Calculated properties

compound & system & theory & remark & result \\
\hline
the aqueous cleavage of the Zr-O bond of ZrF3-OSi(OH)3 (a cluster model of a silicate of Zr) by H3PO4 & 3 further explicit waters, etchant at 1 mol/L, a path on which the metal first binds the new group & PBE0-D3(BJ)/SMD//B3LYP-D4 & this method missed its lab check; the change with temperature is unreliable; the metal has fewer neighbors than in many solids, so may react far more easily than its film; the metal may hold too few waters; ωB97M-V's barriers on metals are below measured ones; forms with a further bridge, which can be much lower, were left out & decadic logarithm of the Eyring–Polanyi rate per bond in s⁻¹ at 80 °C with etchant at 1 mol dm⁻³ 7.6; decadic logarithm of the Eyring–Polanyi rate per bond in s⁻¹ at 160 °C with etchant at 1 mol dm⁻³ 8.6 \\
cleavage of the Si–N bond of SiF2-NH in cyclic SiF2NH(SiH2NH), a cluster model for silicon nitride, by aqueous OH⁻ & 1 M etchant, 3 more waters treated explicitly, associative channel & r2SCAN-D4/SMD//B3LYP-D4 & this method missed its lab check; the change with temperature is unreliable; ωB97M-V's Si-N barriers are far below those from measured etch rates & decadic logarithm of the Eyring–Polanyi rate per bond in s⁻¹ at 80 °C with etchant at 1 mol dm⁻³ 6.4 \\